## surface-fluorinated bixbyite In<sub>2</sub>O<sub>3</sub>(111) (F coverage: 3.4 atoms/nm²), ligand transfer F* + SiCl4 → Cl* + SiFCl3, which hands Cl to a top In atom (originally bonded to 3 O and 3 F), lateral cell area of 1.78 nm²
RPBE//r2SCAN+rVV10 results
remark: not checked against measurements; the reagent may bind far more strongly at the surface's O
adsorption energy before reaction (negative if bound): 0.36 eV

## 4H-SiC(0001), with one H on each top Si atom, etch step (*C)3Si• + HF(g) → (*C)3SiF + H(g) (the dangling bond taking F from HF), 0.98 nm² cell
RPBE//r2SCAN+rVV10 results
remark: not checked against measurements; on the hexagonally stacked one of this polytype's two terraces
adsorption energy before reaction (negative if bound): -0.07 eV
reaction energy (from the separated reactants to the separated products): -0.29 eV
reaction energy (from the separated reactants to the adsorbed products, before desorption): 0.06 eV